Relaxed structures from a DFT study of Ti substituting for Ru at the coincidence interface of RuAl(110) with N-terminated TiN(111)

They can include metastable forms and reference structures, such as a clean host or a free molecule. Learned potentials proposed many of the starting structures, and made any amorphous part.

A periodic cell (Al78N84Ru77Ti64), relaxed in r2SCAN with the first 68 atoms held:
303
Lattice="-2.9827 8.4365 0 -17.8964 -4.2182 0 0.0428 -0.6317 20.9972" pbc="T T T"
Ti -6.276 -0.769 17.341
Ti -1.321 0.802 17.264
Ti -15.205 1.019 17.34
Ti -4.257 1.421 17.283
Ti -18.213 1.636 17.342
Ti -11.225 5.445 17.327
Ti -3.301 6.458 17.33
Ti -16.229 -4.036 17.393
Ti -11.24 -2.417 17.398
Ti -17.233 -1.185 17.447
Ti -9.238 -0.168 17.371
Ti -12.188 0.432 17.402
Ti -7.21 2.055 17.411
Ti -16.2 3.789 17.416
Ti -5.223 4.242 17.444
Ti -8.235 4.855 17.353
Ti -6.272 7.06 17.384
Ti -14.247 -1.791 17.511
Ti -10.185 2.658 17.452
Ti -13.209 3.204 17.458
Ti -2.273 3.633 17.485
N -17.883 -4.485 18.329
N -19.894 1.172 18.316
N -3.921 3.05 18.325
N -17.866 3.3 18.32
N -6.909 3.782 18.322
N -18.877 -1.853 18.401
N -2.942 0.342 18.428
N -14.887 2.618 18.404
N -9.933 4.431 18.433
N -4.916 5.973 18.383
N -15.898 -2.361 18.492
N -10.828 -0.698 18.526
N -16.986 0.495 18.493
N -5.899 0.877 18.505
N -8.864 1.602 18.53
N -11.845 2.06 18.506
N -12.892 4.904 18.521
N -12.853 -2.908 18.565
N -7.933 -1.406 18.616
N -13.88 -0.031 18.613
N -7.905 6.545 18.618
Ru -12.301 -0.96 19.931
Ru -15.267 -0.964 19.99
Ru -9.402 -0.799 20.03
Ru -6.415 -0.804 19.986
Al -1.974 1.276 20.005
Ru -18.279 -0.886 20.083
Ru -3.489 -0.833 20.1
Al -13.861 1.266 20.127
Ru -9.4 3.31 20.069
Ru -12.399 3.364 20.076
Al -10.833 5.459 20.068
Al -16.813 -3.007 20.161
Al -10.811 -3.02 20.215
Al -19.839 1.221 20.199
Al -16.813 1.253 20.227
Al -10.934 1.277 20.153
Al -7.927 1.266 20.227
Al -4.974 1.277 20.187
Ru -18.278 3.332 20.22
Ru -3.528 3.348 20.229
Ru -15.349 3.351 20.187
Ru -6.46 3.392 20.171
Al -7.901 5.463 20.235
Al -4.966 5.511 20.235
Ru -3.383 7.598 20.181
Al -13.825 -3.034 20.267
Ru -18.403 -2.379 1.171
Ru -15.407 -2.384 1.222
Ru -12.379 -2.359 1.23
Al -16.868 -0.274 1.246
Al -13.907 -0.281 1.25
Ru -18.365 1.846 1.21
Ru -15.361 1.812 1.182
Ru -12.41 1.81 1.158
Ru -9.443 1.813 1.205
Ru -6.454 1.845 1.217
Ru -3.449 1.873 1.18
Al -13.861 3.948 1.247
Al -10.917 3.943 1.207
Ru -12.38 6.089 1.183
Ru -9.457 6.075 1.153
Ru -6.474 6.074 1.246
Ru -3.473 6.062 1.212
Al -10.928 -0.267 1.264
Al -7.905 -0.26 1.271
Al -2.021 -0.259 1.26
Al -4.96 -0.25 1.271
Al -19.893 3.947 1.31
Al -16.856 3.949 1.323
Al -7.973 3.952 1.276
Al -4.982 3.964 1.345
Al -1.925 3.963 1.266
Al -16.9 -2.405 3.339
Al -13.894 -2.406 3.348
Al -10.888 -2.401 3.333
Ru -15.396 -0.299 3.347
Ru -12.408 -0.296 3.345
Ru -9.41 -0.29 3.347
Ru -6.436 -0.281 3.348
Al -19.855 1.825 3.342
Al -16.862 1.821 3.339
Al -13.899 1.809 3.33
Al -10.925 1.812 3.321
Al -7.928 1.825 3.337
Al -4.93 1.831 3.336
Al -1.975 1.826 3.331
Ru -12.397 3.918 3.324
Ru -9.442 3.928 3.329
Al -10.906 6.039 3.319
Al -7.96 6.041 3.329
Al -4.953 6.04 3.344
Ru -18.362 -0.292 3.357
Ru -3.464 -0.28 3.355
Ru -18.367 3.929 3.377
Ru -15.362 3.922 3.358
Ru -6.455 3.93 3.373
Ru -3.444 3.93 3.367
Ru -3.478 8.152 3.359
Ru -12.378 -2.44 5.439
Al -10.891 -0.317 5.432
Ru -12.406 1.79 5.428
Ru -9.406 1.808 5.418
Ru -12.386 6.005 5.431
Ru -9.425 6.021 5.442
Ru -6.447 6.025 5.439
Ru -18.388 -2.424 5.46
Ru -15.382 -2.436 5.455
Al -16.875 -0.328 5.495
Al -13.899 -0.329 5.466
Al -7.903 -0.303 5.459
Al -4.95 -0.303 5.467
Al -1.987 -0.309 5.466
Ru -18.355 1.786 5.466
Ru -15.383 1.782 5.489
Ru -6.418 1.811 5.455
Ru -3.459 1.809 5.483
Al -19.866 3.901 5.463
Al -16.841 3.891 5.482
Al -13.879 3.888 5.486
Al -10.925 3.899 5.463
Al -7.937 3.914 5.454
Al -4.931 3.916 5.473
Al -1.966 3.907 5.479
Ru -3.454 6.015 5.45
Al -16.92 -2.466 7.5
Al -13.837 -2.477 7.497
Al -10.84 -2.458 7.519
Ru -12.35 -0.347 7.544
Ru -9.383 -0.326 7.542
Al -13.879 1.745 7.545
Al -19.843 1.775 7.546
Al -10.887 1.779 7.466
Al -7.882 1.793 7.499
Al -10.895 5.993 7.522
Al -7.958 6.006 7.519
Al -4.945 5.996 7.528
Ru -18.408 -0.318 7.63
Ru -6.403 -0.329 7.626
Ru -3.484 -0.347 7.615
Al -16.88 1.756 7.589
Al -4.945 1.8 7.582
Al -1.995 1.772 7.573
Ru -18.342 3.853 7.58
Ru -12.402 3.864 7.62
Ru -9.41 3.898 7.577
Ru -6.419 3.933 7.587
Ru -3.444 3.92 7.645
Ru -3.488 8.059 7.579
Ru -15.377 -0.323 7.677
Ru -15.345 3.82 7.712
Al -13.726 -0.551 9.519
Al -7.913 -0.336 9.54
Al -19.864 3.905 9.514
Ru -15.44 -2.453 9.565
Ru -12.388 -2.536 9.637
Al -17.015 -0.494 9.573
Al -10.844 -0.401 9.558
Al -2.059 -0.324 9.598
Ru -9.333 1.734 9.599
Ru -12.286 1.759 9.599
Al -10.841 3.833 9.622
Al -16.949 3.921 9.639
Al -7.908 3.862 9.558
Al -4.888 3.851 9.631
Ru -18.372 -2.543 9.653
Ru -9.355 -2.475 9.672
Al -4.995 -0.327 9.714
Ru -6.422 1.818 9.706
Ru -3.438 1.76 9.729
Al -1.959 3.82 9.722
Al -13.797 3.83 9.814
Ru -9.413 5.946 9.807
Ru -6.425 5.914 9.767
Ru -3.495 6.057 9.85
Ru -18.41 1.805 9.862
Ti -15.28 1.461 10.121
N -17.901 -4.471 11.195
N -7.94 -1.356 11.182
N -16.817 0.611 11.155
N -2 5.25 11.199
N -7.897 6.616 11.165
N -13.967 0.054 11.294
N -2.948 0.287 11.284
N -14.883 2.842 11.35
N -3.999 3.13 11.289
N -17.845 3.345 11.312
N -6.969 3.617 11.257
N -9.944 4.333 11.301
N -4.993 5.934 11.264
N -15.897 -2.234 11.449
N -18.871 -1.583 11.361
N -10.938 -0.737 11.43
N -5.918 0.774 11.377
N -12.903 4.867 11.373
N -12.905 -2.927 11.49
N -8.942 1.448 11.479
N -11.933 2.196 11.483
Ti -10.625 0.991 12.339
Ti -2.644 2.003 12.333
Ti -5.661 2.55 12.35
Ti -19.524 2.811 12.275
Ti -14.58 -3.358 12.379
Ti -17.563 -2.77 12.39
Ti -9.595 -1.836 12.404
Ti -12.602 -1.182 12.405
Ti -18.528 0.001 12.445
Ti -7.616 0.358 12.423
Ti -8.626 3.161 12.39
Ti -3.66 4.773 12.415
Ti -6.599 5.385 12.427
Ti -4.621 7.633 12.417
Ti -15.564 -0.595 12.45
Ti -4.625 -0.234 12.466
Ti -13.534 1.626 12.48
Ti -16.565 2.253 12.53
Ti -11.572 3.811 12.521
Ti -14.54 4.438 12.507
Ti -9.576 5.982 12.456
N -1.316 0.867 13.636
N -18.226 1.683 13.646
N -2.302 3.669 13.641
N -5.281 4.236 13.634
N -3.292 6.471 13.603
N -6.278 7.04 13.645
N -16.236 -3.982 13.654
N -11.244 -2.336 13.727
N -14.237 -1.748 13.701
N -17.215 -1.139 13.681
N -6.283 -0.788 13.683
N -9.257 -0.177 13.712
N -12.243 0.449 13.722
N -15.218 1.073 13.708
N -4.287 1.447 13.656
N -7.265 2.026 13.679
N -10.239 2.641 13.72
N -16.214 3.88 13.739
N -8.252 4.846 13.651
N -11.232 5.485 13.694
N -13.224 3.275 13.758
Ti -17.873 -4.529 14.819
Ti -2.965 0.271 14.835
Ti -19.851 1.142 14.842
Ti -12.911 -2.898 14.944
Ti -15.897 -2.275 14.918
Ti -18.892 -1.695 14.864
Ti -7.912 -1.314 14.909
Ti -10.895 -0.694 14.905
Ti -13.911 -0.102 14.931
Ti -16.87 0.509 14.912
Ti -5.951 0.882 14.886
Ti -8.917 1.505 14.926
Ti -11.903 2.113 14.948
Ti -3.955 3.111 14.867
Ti -17.873 3.32 14.865
Ti -6.927 3.719 14.867
Ti -9.899 4.341 14.912
Ti -12.88 4.949 14.938
Ti -4.977 5.932 14.87
Ti -7.933 6.537 14.885
Ti -14.87 2.723 14.951
N -1.644 -0.847 16.047
N -14.546 -3.41 16.124
N -17.542 -2.839 16.056
N -9.581 -1.818 16.144
N -4.619 -0.254 16.103
N -18.543 -0.05 16.101
N -7.594 0.376 16.145
N -2.632 1.985 16.053
N -16.55 2.181 16.111
N -5.606 2.584 16.082
N -19.538 2.805 16.056
N -8.583 3.19 16.115
N -11.561 3.778 16.142
N -3.62 4.783 16.054
N -6.594 5.4 16.081
N -9.565 6.008 16.11
N -12.566 -1.241 16.178
N -15.556 -0.667 16.17
N -10.568 0.981 16.159
N -13.549 1.558 16.153
N -14.541 4.385 16.154

A periodic cell (Al78N84Ru77Ti64), relaxed in r2SCAN with the first 68 atoms held:
303
Lattice="-2.9827 8.4365 0 -17.8964 -4.2182 0 0.0428 -0.6317 20.9972" pbc="T T T"
Ti -6.276 -0.769 17.341
Ti -1.321 0.802 17.264
Ti -15.205 1.019 17.34
Ti -4.257 1.421 17.283
Ti -18.213 1.636 17.342
Ti -11.225 5.445 17.327
Ti -3.301 6.458 17.33
Ti -16.229 -4.036 17.393
Ti -11.24 -2.417 17.398
Ti -17.233 -1.185 17.447
Ti -9.238 -0.168 17.371
Ti -12.188 0.432 17.402
Ti -7.21 2.055 17.411
Ti -16.2 3.789 17.416
Ti -5.223 4.242 17.444
Ti -8.235 4.855 17.353
Ti -6.272 7.06 17.384
Ti -14.247 -1.791 17.511
Ti -10.185 2.658 17.452
Ti -13.209 3.204 17.458
Ti -2.273 3.633 17.485
N -17.883 -4.485 18.329
N -19.894 1.172 18.316
N -3.921 3.05 18.325
N -17.866 3.3 18.32
N -6.909 3.782 18.322
N -18.877 -1.853 18.401
N -2.942 0.342 18.428
N -14.887 2.618 18.404
N -9.933 4.431 18.433
N -4.916 5.973 18.383
N -15.898 -2.361 18.492
N -10.828 -0.698 18.526
N -16.986 0.495 18.493
N -5.899 0.877 18.505
N -8.864 1.602 18.53
N -11.845 2.06 18.506
N -12.892 4.904 18.521
N -12.853 -2.908 18.565
N -7.933 -1.406 18.616
N -13.88 -0.031 18.613
N -7.905 6.545 18.618
Ru -12.301 -0.96 19.931
Ru -15.267 -0.964 19.99
Ru -9.402 -0.799 20.03
Ru -6.415 -0.804 19.986
Al -1.974 1.276 20.005
Ru -18.279 -0.886 20.083
Ru -3.489 -0.833 20.1
Al -13.861 1.266 20.127
Ru -9.4 3.31 20.069
Ru -12.399 3.364 20.076
Al -10.833 5.459 20.068
Al -16.813 -3.007 20.161
Al -10.811 -3.02 20.215
Al -19.839 1.221 20.199
Al -16.813 1.253 20.227
Al -10.934 1.277 20.153
Al -7.927 1.266 20.227
Al -4.974 1.277 20.187
Ru -18.278 3.332 20.22
Ru -3.528 3.348 20.229
Ru -15.349 3.351 20.187
Ru -6.46 3.392 20.171
Al -7.901 5.463 20.235
Al -4.966 5.511 20.235
Ru -3.383 7.598 20.181
Al -13.825 -3.034 20.267
Ru -15.411 -2.351 1.216
Ru -18.411 -2.349 1.165
Ru -12.38 -2.325 1.23
Al -13.907 -0.251 1.245
Al -16.874 -0.246 1.243
Ru -15.364 1.844 1.181
Ru -12.413 1.842 1.158
Ru -9.448 1.842 1.208
Ru -18.37 1.873 1.206
Ru -6.46 1.871 1.218
Ru -3.456 1.9 1.179
Al -13.864 3.981 1.248
Al -10.922 3.973 1.21
Ru -12.385 6.12 1.185
Ru -9.463 6.102 1.156
Ru -6.479 6.1 1.245
Ru -3.477 6.089 1.21
Al -10.928 -0.237 1.268
Al -7.914 -0.233 1.278
Al -4.968 -0.224 1.271
Al -2.026 -0.233 1.257
Al -19.9 3.978 1.306
Al -16.86 3.982 1.32
Al -7.98 3.979 1.276
Al -4.988 3.993 1.344
Al -1.933 3.992 1.264
Al -16.912 -2.341 3.325
Al -13.901 -2.34 3.333
Al -10.89 -2.338 3.345
Ru -18.377 -0.229 3.349
Ru -15.404 -0.232 3.334
Ru -12.413 -0.23 3.344
Al -19.87 1.886 3.339
Al -16.881 1.883 3.326
Al -13.9 1.875 3.323
Al -10.932 1.873 3.328
Al -7.939 1.878 3.343
Al -4.946 1.885 3.334
Al -1.987 1.882 3.323
Ru -12.407 3.982 3.327
Ru -9.451 3.983 3.333
Al -10.923 6.094 3.335
Al -7.969 6.093 3.327
Al -4.96 6.097 3.341
Ru -9.421 -0.233 3.362
Ru -6.45 -0.229 3.354
Ru -3.476 -0.224 3.353
Ru -18.379 3.994 3.369
Ru -15.373 3.989 3.358
Ru -6.464 3.985 3.371
Ru -3.454 3.988 3.364
Ru -3.486 8.213 3.355
Ru -18.402 -2.329 5.44
Ru -15.395 -2.335 5.431
Ru -12.408 -2.333 5.434
Al -13.919 -0.218 5.446
Ru -15.403 1.895 5.445
Ru -12.423 1.898 5.434
Ru -9.423 1.886 5.43
Al -7.942 3.993 5.45
Ru -9.432 6.105 5.442
Ru -6.454 6.106 5.435
Ru -9.422 -2.335 5.477
Al -16.894 -0.222 5.467
Al -10.915 -0.222 5.461
Al -7.921 -0.221 5.482
Al -4.963 -0.222 5.468
Al -2 -0.22 5.46
Ru -18.378 1.892 5.458
Ru -6.432 1.887 5.462
Ru -3.476 1.893 5.47
Al -19.876 4.002 5.461
Al -16.868 4.001 5.48
Al -13.894 4.002 5.491
Al -10.941 3.996 5.471
Al -4.946 4.001 5.464
Al -1.981 4.002 5.471
Ru -3.467 6.11 5.453
Al -16.913 -2.324 7.471
Al -13.864 -2.314 7.516
Al -10.94 -2.314 7.517
Ru -12.429 -0.192 7.547
Al -13.959 1.905 7.531
Al -10.898 1.892 7.469
Al -7.895 1.893 7.514
Al -2.018 1.891 7.543
Al -10.883 6.099 7.536
Al -7.963 6.101 7.52
Al -4.948 6.111 7.533
Ru -9.407 -0.269 7.638
Ru -3.497 -0.252 7.607
Ru -18.415 -0.186 7.603
Ru -15.411 -0.215 7.589
Ru -6.415 -0.232 7.639
Ru -0.515 -0.233 7.57
Al -19.871 1.912 7.553
Al -16.908 1.907 7.552
Al -4.952 1.899 7.582
Ru -18.366 4.014 7.588
Ru -15.379 4.012 7.645
Ru -9.41 4.001 7.557
Ru -6.422 4.033 7.58
Ru -3.465 4.032 7.631
Ru -12.423 4.05 7.724
Al -10.979 -0.12 9.519
Al -19.914 4.053 9.533
Ru -18.391 -2.327 9.597
Ru -15.471 -2.31 9.573
Al -16.937 -0.24 9.562
Al -13.9 -0.191 9.586
Al -2.045 -0.182 9.573
Al -7.842 -0.146 9.596
Ru -9.339 1.842 9.616
Ru -12.352 1.917 9.58
Al -10.769 3.866 9.589
Al -7.894 3.966 9.554
Al -4.888 3.97 9.638
Al -1.98 3.973 9.65
Ru -12.41 -2.303 9.68
Al -4.991 -0.234 9.729
Ru -15.488 1.881 9.716
Ru -6.404 1.942 9.712
Ru -3.432 1.868 9.716
Al -16.918 4.051 9.657
Ru -18.472 1.982 9.793
Al -13.963 3.908 9.817
Ru -9.455 6.022 9.807
Ru -6.439 6.034 9.761
Ru -3.538 6.198 9.87
Ti -9.44 -2.29 9.957
N -7.984 -1.352 11.11
N -10.86 -0.92 11.239
N -0.004 -0.333 11.237
N -1.952 5.239 11.178
N -7.919 6.618 11.197
N -2.959 0.306 11.267
N -16.75 0.484 11.31
N -3.995 3.15 11.288
N -17.836 3.344 11.308
N -6.981 3.596 11.263
N -9.97 4.344 11.296
N -12.919 4.871 11.345
N -5.017 5.892 11.267
N -18.849 -1.642 11.397
N -5.931 0.77 11.356
N -14.86 2.834 11.402
N -12.867 -3.006 11.472
N -15.871 -2.327 11.478
N -13.838 -0.197 11.476
N -8.923 1.383 11.463
N -11.924 2.133 11.482
Ti -10.612 0.944 12.337
Ti -13.568 1.553 12.329
Ti -2.632 2.001 12.338
Ti -5.655 2.541 12.335
Ti -19.488 2.771 12.282
Ti -14.528 -3.422 12.413
Ti -17.537 -2.808 12.38
Ti -12.541 -1.28 12.443
Ti -15.522 -0.657 12.448
Ti -16.505 2.161 12.361
Ti -8.631 3.124 12.374
Ti -3.654 4.769 12.396
Ti -6.607 5.366 12.411
Ti -4.606 7.619 12.391
Ti -4.622 -0.246 12.475
Ti -18.528 -0.039 12.452
Ti -7.601 0.346 12.476
Ti -11.579 3.772 12.493
Ti -9.552 5.961 12.456
Ti -9.592 -1.865 12.571
Ti -14.543 4.364 12.586
N -1.316 0.838 13.638
N -18.193 1.656 13.633
N -2.295 3.657 13.646
N -5.282 4.227 13.634
N -8.257 4.83 13.641
N -3.289 6.452 13.606
N -6.277 7.032 13.637
N -16.222 -4.021 13.672
N -14.201 -1.812 13.736
N -17.195 -1.184 13.69
N -6.281 -0.804 13.682
N -9.259 -0.184 13.725
N -12.21 0.406 13.717
N -15.199 1.036 13.699
N -4.288 1.444 13.653
N -7.266 2.02 13.675
N -10.24 2.609 13.694
N -13.207 3.215 13.747
N -16.209 3.825 13.742
N -11.224 5.449 13.702
N -11.224 -2.387 13.757
Ti -17.864 -4.549 14.815
Ti -2.969 0.263 14.841
Ti -15.876 -2.312 14.933
Ti -18.879 -1.714 14.867
Ti -7.898 -1.329 14.923
Ti -10.871 -0.728 14.932
Ti -13.867 -0.139 14.927
Ti -16.869 0.485 14.898
Ti -5.951 0.88 14.889
Ti -19.865 1.113 14.859
Ti -8.922 1.48 14.916
Ti -11.902 2.084 14.929
Ti -14.861 2.685 14.94
Ti -3.943 3.107 14.857
Ti -17.849 3.291 14.868
Ti -6.932 3.706 14.861
Ti -9.909 4.323 14.897
Ti -4.985 5.929 14.865
Ti -7.939 6.531 14.887
Ti -12.87 -2.904 14.973
Ti -12.873 4.928 14.971
N -1.643 -0.853 16.045
N -14.533 -3.436 16.127
N -17.531 -2.851 16.06
N -4.615 -0.259 16.102
N -18.537 -0.062 16.099
N -7.589 0.371 16.148
N -13.545 1.538 16.149
N -2.631 1.978 16.052
N -16.542 2.158 16.108
N -5.607 2.581 16.08
N -19.529 2.791 16.051
N -8.585 3.18 16.111
N -11.556 3.754 16.141
N -3.621 4.777 16.055
N -6.596 5.392 16.078
N -9.563 5.992 16.112
N -9.567 -1.834 16.159
N -12.557 -1.25 16.195
N -15.543 -0.678 16.164
N -10.566 0.974 16.16
N -14.53 4.354 16.165

A periodic cell (Al78N84Ru77Ti64), relaxed in r2SCAN with the first 68 atoms held:
303
Lattice="-2.9827 8.4365 0 -17.8964 -4.2182 0 0.0428 -0.6317 20.9972" pbc="T T T"
Ti -6.276 -0.769 17.341
Ti -1.321 0.802 17.264
Ti -15.205 1.019 17.34
Ti -4.257 1.421 17.283
Ti -18.213 1.636 17.342
Ti -11.225 5.445 17.327
Ti -3.301 6.458 17.33
Ti -16.229 -4.036 17.393
Ti -11.24 -2.417 17.398
Ti -17.233 -1.185 17.447
Ti -9.238 -0.168 17.371
Ti -12.188 0.432 17.402
Ti -7.21 2.055 17.411
Ti -16.2 3.789 17.416
Ti -5.223 4.242 17.444
Ti -8.235 4.855 17.353
Ti -6.272 7.06 17.384
Ti -14.247 -1.791 17.511
Ti -10.185 2.658 17.452
Ti -13.209 3.204 17.458
Ti -2.273 3.633 17.485
N -17.883 -4.485 18.329
N -19.894 1.172 18.316
N -3.921 3.05 18.325
N -17.866 3.3 18.32
N -6.909 3.782 18.322
N -18.877 -1.853 18.401
N -2.942 0.342 18.428
N -14.887 2.618 18.404
N -9.933 4.431 18.433
N -4.916 5.973 18.383
N -15.898 -2.361 18.492
N -10.828 -0.698 18.526
N -16.986 0.495 18.493
N -5.899 0.877 18.505
N -8.864 1.602 18.53
N -11.845 2.06 18.506
N -12.892 4.904 18.521
N -12.853 -2.908 18.565
N -7.933 -1.406 18.616
N -13.88 -0.031 18.613
N -7.905 6.545 18.618
Ru -12.301 -0.96 19.931
Ru -15.267 -0.964 19.99
Ru -9.402 -0.799 20.03
Ru -6.415 -0.804 19.986
Al -1.974 1.276 20.005
Ru -18.279 -0.886 20.083
Ru -3.489 -0.833 20.1
Al -13.861 1.266 20.127
Ru -9.4 3.31 20.069
Ru -12.399 3.364 20.076
Al -10.833 5.459 20.068
Al -16.813 -3.007 20.161
Al -10.811 -3.02 20.215
Al -19.839 1.221 20.199
Al -16.813 1.253 20.227
Al -10.934 1.277 20.153
Al -7.927 1.266 20.227
Al -4.974 1.277 20.187
Ru -18.278 3.332 20.22
Ru -3.528 3.348 20.229
Ru -15.349 3.351 20.187
Ru -6.46 3.392 20.171
Al -7.901 5.463 20.235
Al -4.966 5.511 20.235
Ru -3.383 7.598 20.181
Al -13.825 -3.034 20.267
Ru -18.413 -2.356 1.163
Ru -15.411 -2.356 1.216
Ru -12.382 -2.332 1.226
Al -16.874 -0.252 1.241
Al -13.907 -0.256 1.242
Ru -15.363 1.838 1.179
Ru -12.412 1.838 1.157
Ru -9.448 1.836 1.208
Ru -18.371 1.867 1.204
Ru -6.459 1.867 1.219
Ru -3.457 1.895 1.179
Al -13.862 3.976 1.245
Al -10.919 3.969 1.208
Ru -12.383 6.118 1.186
Ru -9.462 6.099 1.157
Ru -6.481 6.093 1.249
Ru -3.478 6.083 1.208
Al -10.928 -0.242 1.265
Al -7.911 -0.236 1.282
Al -4.968 -0.229 1.274
Al -2.031 -0.239 1.26
Al -19.901 3.972 1.304
Al -16.863 3.975 1.315
Al -7.979 3.974 1.278
Al -4.992 3.988 1.346
Al -1.933 3.985 1.262
Al -16.914 -2.351 3.319
Al -13.899 -2.351 3.334
Al -10.898 -2.349 3.332
Ru -18.378 -0.24 3.345
Ru -15.402 -0.242 3.332
Ru -12.414 -0.24 3.34
Al -19.871 1.877 3.335
Al -16.883 1.872 3.32
Al -13.898 1.867 3.319
Al -10.932 1.865 3.329
Al -7.938 1.868 3.341
Al -4.948 1.875 3.338
Al -1.99 1.872 3.324
Ru -15.377 3.977 3.347
Ru -12.401 3.975 3.322
Ru -9.452 3.975 3.336
Al -10.912 6.089 3.337
Al -7.977 6.083 3.342
Al -4.958 6.085 3.336
Ru -9.423 -0.242 3.361
Ru -6.445 -0.236 3.362
Ru -3.48 -0.235 3.36
Ru -18.38 3.984 3.364
Ru -6.468 3.975 3.377
Ru -3.454 3.978 3.362
Ru -3.489 8.203 3.353
Ru -18.399 -2.343 5.437
Ru -15.4 -2.349 5.422
Ru -12.4 -2.349 5.435
Ru -9.432 -2.349 5.443
Al -13.913 -0.237 5.446
Ru -15.406 1.875 5.439
Ru -12.426 1.881 5.43
Ru -9.415 1.873 5.429
Ru -6.446 6.092 5.43
Ru -3.466 6.094 5.448
Al -16.897 -0.238 5.462
Al -10.924 -0.23 5.454
Al -7.913 -0.239 5.487
Al -4.973 -0.242 5.492
Al -2 -0.233 5.464
Ru -18.377 1.878 5.453
Ru -6.439 1.868 5.47
Ru -3.479 1.875 5.471
Al -19.878 3.985 5.452
Al -16.867 3.987 5.467
Al -13.9 3.981 5.467
Al -10.935 3.98 5.471
Al -7.956 3.985 5.463
Al -4.942 3.982 5.459
Al -1.98 3.986 5.47
Ru -9.44 6.093 5.48
Al -16.912 -2.342 7.475
Al -13.884 -2.337 7.486
Al -10.895 -2.335 7.535
Al -19.868 1.889 7.548
Al -16.907 1.888 7.547
Al -13.958 1.873 7.525
Al -10.903 1.878 7.461
Al -7.906 1.865 7.538
Al -2.005 1.874 7.535
Al -10.98 6.071 7.534
Al -7.909 6.059 7.504
Al -4.947 6.088 7.53
Ru -3.495 -0.267 7.619
Ru -0.509 -0.256 7.562
Ru -18.408 -0.203 7.605
Ru -15.412 -0.231 7.58
Ru -12.422 -0.224 7.568
Ru -9.414 -0.234 7.559
Al -4.959 1.863 7.588
Ru -18.369 3.991 7.576
Ru -15.378 3.99 7.623
Ru -12.445 3.972 7.62
Ru -9.424 4.017 7.639
Ru -6.419 3.985 7.561
Ru -3.462 4.013 7.623
Ru -6.421 -0.334 7.781
Al -10.912 -0.233 9.53
Al -7.831 3.905 9.543
Al -19.911 4.034 9.527
Ru -12.463 -2.371 9.608
Ru -18.382 -2.344 9.606
Ru -15.459 -2.332 9.574
Al -16.919 -0.248 9.562
Al -13.912 -0.229 9.588
Al -2.016 -0.179 9.573
Al -8.031 -0.142 9.617
Ru -12.348 1.87 9.578
Ru -9.405 1.874 9.637
Al -10.948 3.927 9.613
Al -4.892 3.941 9.626
Al -16.922 4.014 9.638
Al -1.966 3.973 9.648
Ru -15.459 1.888 9.706
Ru -6.403 1.897 9.729
Ru -3.409 1.885 9.697
Ru -9.437 -2.319 9.778
Al -4.876 -0.157 9.795
Ru -18.463 1.968 9.795
Al -13.89 3.954 9.797
Ru -6.415 6.019 9.758
Ti -9.483 6.093 9.908
Ru -3.542 6.171 9.865
N -7.905 -1.367 11.134
N -7.988 6.625 11.104
N -0.02 -0.323 11.223
N -3.012 0.295 11.241
N -9.951 4.393 11.239
N -1.958 5.242 11.18
N -16.753 0.487 11.307
N -3.996 3.143 11.29
N -17.84 3.347 11.304
N -6.978 3.594 11.281
N -5.009 5.89 11.284
N -18.853 -1.636 11.393
N -10.899 -0.806 11.355
N -5.909 0.79 11.394
N -14.861 2.833 11.399
N -12.898 4.851 11.38
N -12.862 -2.982 11.461
N -15.875 -2.32 11.475
N -13.84 -0.189 11.474
N -8.916 1.397 11.465
N -11.92 2.149 11.476
Ti -10.613 0.949 12.338
Ti -13.57 1.564 12.313
Ti -2.636 2.004 12.333
Ti -16.508 2.168 12.347
Ti -19.494 2.778 12.286
Ti -14.522 -3.415 12.399
Ti -17.539 -2.804 12.38
Ti -9.575 -1.869 12.445
Ti -12.535 -1.265 12.446
Ti -15.524 -0.654 12.45
Ti -5.647 2.555 12.366
Ti -8.638 3.156 12.362
Ti -3.651 4.775 12.393
Ti -6.594 5.358 12.421
Ti -4.608 7.61 12.395
Ti -4.618 -0.226 12.505
Ti -18.532 -0.035 12.454
Ti -7.592 0.363 12.47
Ti -11.595 3.77 12.526
Ti -9.592 5.962 12.542
Ti -14.525 4.385 12.552
N -1.319 0.838 13.633
N -18.193 1.661 13.629
N -2.296 3.656 13.645
N -5.285 4.238 13.635
N -3.287 6.456 13.605
N -6.28 7.033 13.635
N -16.223 -4.017 13.668
N -11.215 -2.381 13.745
N -14.203 -1.809 13.737
N -17.197 -1.18 13.689
N -6.278 -0.792 13.699
N -9.249 -0.193 13.714
N -12.215 0.417 13.729
N -15.199 1.041 13.697
N -4.287 1.444 13.663
N -7.266 2.023 13.682
N -10.232 2.621 13.702
N -13.211 3.22 13.745
N -16.206 3.833 13.735
N -8.249 4.83 13.652
N -11.233 5.455 13.707
Ti -17.866 -4.542 14.814
Ti -2.967 0.263 14.844
Ti -15.881 -2.308 14.93
Ti -18.878 -1.712 14.866
Ti -7.904 -1.321 14.921
Ti -10.864 -0.723 14.925
Ti -13.868 -0.137 14.931
Ti -16.868 0.49 14.896
Ti -5.953 0.873 14.898
Ti -19.866 1.118 14.858
Ti -8.921 1.492 14.928
Ti -11.899 2.089 14.933
Ti -14.856 2.694 14.93
Ti -3.941 3.106 14.858
Ti -17.853 3.294 14.862
Ti -6.941 3.705 14.867
Ti -9.895 4.326 14.911
Ti -4.983 5.932 14.864
Ti -7.935 6.529 14.893
Ti -12.885 -2.904 14.976
Ti -12.859 4.942 14.95
N -1.642 -0.852 16.047
N -19.53 2.793 16.05
N -14.53 -3.434 16.126
N -17.534 -2.851 16.06
N -4.614 -0.259 16.107
N -18.537 -0.059 16.097
N -13.547 1.542 16.148
N -2.63 1.981 16.053
N -16.54 2.163 16.104
N -5.607 2.582 16.082
N -8.583 3.183 16.118
N -11.559 3.758 16.144
N -3.62 4.778 16.056
N -6.594 5.394 16.081
N -9.565 5.997 16.114
N -9.57 -1.83 16.159
N -12.554 -1.25 16.188
N -15.545 -0.676 16.164
N -7.593 0.372 16.151
N -10.566 0.974 16.16
N -14.527 4.36 16.157
